Calculated properties

Compound; Space group; System; Functional; Remark; Result
MoO2F2 + NH3 + H2 thermal ALD of Mo on an Mo(110) substrate, reactants dosed in the order listed; -; doses: 10 Pa for 2 s then 100 Pa for 10 s then 100 Pa for 10 s, with 5 s purges; a mean-field microkinetic model on RPBE//rev-vdW-DF2 (worse than guessing on published processes); "this model missed its lab check; saturation is unsure, as dense layers rebuild the surface; no growth of Mo; that may be false, as this functional puts deposition too far uphill"; "net number of Mo atoms deposited per unit area per cycle at 100 °C 0.00 atoms/nm²; net number of Mo atoms deposited per unit area per cycle at 200 °C 0.00 atoms/nm²; net number of Mo atoms deposited per unit area per cycle at 300 °C 0.00 atoms/nm²; net number of Mo atoms deposited per unit area per cycle at 400 °C 0.00 atoms/nm²"
tetragonal pentamolybdenum trisilicide; I4/mcm, no. 140; -; r²SCAN + defect scattering theory; "not checked against measurements; this defect holds the excess only above a site fraction of about 9e-07 at 400 °C"; residual resistivity rise per at.% of Si above stoichiometry, dilute limit, excess Si replacing Mo on the 4b Wyckoff site 25.6 μΩ·cm
gas-phase reaction Ga(iBu)3 → GaH(iBu)2 + Me2C=CH2; -; -; transition-state theory on r²SCAN-D4//PBE0-D3(BJ); not checked against measurements; "log10 of the high-pressure-limit unimolecular rate constant k∞ in s⁻¹ at 200 °C 0.6; log10 of the high-pressure-limit unimolecular rate constant k∞ in s⁻¹ at 300 °C 2.9; log10 of the high-pressure-limit unimolecular rate constant k∞ in s⁻¹ at 400 °C 4.5"
two-atom system of uncharged Cl and Tc in free space; -; lowest unrestricted SCF solution located; scalar-relativistic r²SCAN; -; expectation value of the S² operator with the atoms 2 Å apart 6.02
gas-phase ion-pair formation e⁻ + In(C5Me5)Me → InMe⁺ + C5Me5⁻ + e⁻; -; -; r²SCAN-D4//ωB97X-D3(BJ); not checked against measurements; thermochemical threshold Eth(0 K) 7.10 eV
the gas-phase dissociative ionization e⁻ + Mo(NtBu)Me2 → MoMe2⁺ + NtBu + 2 e⁻; -; -; ωB97M-V//ωB97X-D3(BJ); not checked against measurements; thermochemical threshold Eth(0 K) 11.73 eV
one Au atom adsorbed on suspended graphene with an SW(55-77) defect; -; TS for passing through the sheet; r²SCAN+rVV10; the atom heals the defect; "perpendicular distance from the mid-plane of the sheet 2.09 Å; net atomic charge of Au from Bader analysis 0.18 e; site-projected moment of Au (Hirshfeld scheme) 0.02 Bohr magnetons; total magnetization 1 Bohr magnetons; r_min(Au–C) 2.04 Å; distortion energy of the sheet 7.08 eV"
bare anatase TiO2(101); -; reaction Ti(acac)3* + Hacac(g) → Ti(acac)4* + H* (on O) at a top Ti atom (originally bonded to 5 O), 1.55 nm² cell; HSE06-D3(BJ)//r²SCAN+rVV10; "not checked against measurements; a state may be metastable; crowded by its periodic images"; ligand uptake energy (negative = exothermic) -0.89 eV
cubic SnAuLi2; F-43m, no. 216; r2SCAN-relaxed structure; PBEsol + Boltzmann transport with a constant mean free path; the same calculation in r2SCAN missed its lab check; "effective carrier density derived from the magnitude of the averaged Hall coefficient at 295 K 2.77 ×10²² cm⁻³; μ_Hall/ℓ (T = 295 K, MFP ℓ in nm) 1.88 cm2/V·s"
amorphous Si3N4 with surface densities of 4.3 NH2 and 4.3 NH per nm²; -; dimethylbis(methylcyclopentadienyl)hafnium adsorbed, surface cell area 2.33 nm², p = 10 Pa; transition-state theory on optB88-vdW//r²SCAN+rVV10; "not checked against measurements; one patch of a glass that a learned potential made; the slab has a lower form"; log10(θ) at adsorption-desorption equilibrium for the intact molecule, 250 °C, reactions ignored -5.2
the aqueous cleavage of the In-O bond of In(OH)2(H2O)-OZn(OH)(H2O)2 (a cluster model of an oxide of In, Ga, Zn or Sn, such as IGZO or ITO) by HF; -; 3 further explicit waters, etchant at 1 mol/L, a path on which the metal first binds the new group; ωB97M-V/C-PCM//B3LYP-D4; "this method missed its lab check; includes the metal's uptake of water; the metal may hold too few waters; forms with a further bridge, which can be much lower, were left out"; "G(reactant complex) − G(separated reactants) at 25 °C -43.2 kJ/mol; ΔG of TS1 for In-F bond formation at 25 °C with respect to the separate reactants -0.8 kJ/mol; free energy of intermediate 1 (bond not yet cleaved, new ligand other than water bound to the metal) at 25 °C with respect to the separated reactants -56.0 kJ/mol; ΔG(TS2, 2 H transfers) vs. separated reactants at 25 °C -11.6 kJ/mol; free energy of intermediate 2, with the bond unbroken and a new non-aqua ligand on the metal centre, relative to the isolated reactants at 25 °C -18.9 kJ/mol; free energy of the third transition state (In-O bond breaking) with respect to the isolated reactants at 25 °C -10.4 kJ/mol"
gaseous ReF5; -; name: rhenium pentafluoride; ωB97M-V//ωB97X-D3(BJ); -; "Re 5d character of the added electron's orbital in the geometry-optimised anion 66 %; F 2p character of the added electron's orbital in the geometry-optimised anion 30 %; fraction of the relaxed anion's excess-electron orbital outside the occupied free-atom shells 4 %; RMS radius of the excess-electron orbital in the relaxed anion 1.4 Å"